Calculated properties

We ran DFT-r2SCAN on C3CrMo3 (Pmn21) and found that its density is 8.24 g/cm³, its energy above competing phases is 53 meV/atom, its cohesive energy is 6.26 eV/atom and its states at Fermi level is 0.33 per eV per atom.